Calculated properties

Ga$_2$P$_4$Sr$_3$ in C2/c by a fit to the RPA's screening (on r2SCAN's bands) => screening parameter μ 1.21 Å⁻¹
Cl$_6$K$_2$Pb in P2$_1$/c by a fit to the RPA's screening (on r2SCAN's bands) => screening parameter μ 1.23 Å⁻¹
As$_7$K$_3$ in P1 by a fit to the RPA's screening (on r2SCAN's bands) => screening parameter μ 1.10 Å⁻¹
HgRb$_2$S$_4$Si in I$\bar{4}$2m by a fit to the RPA's screening (on r2SCAN's bands) => screening parameter μ 1.23 Å⁻¹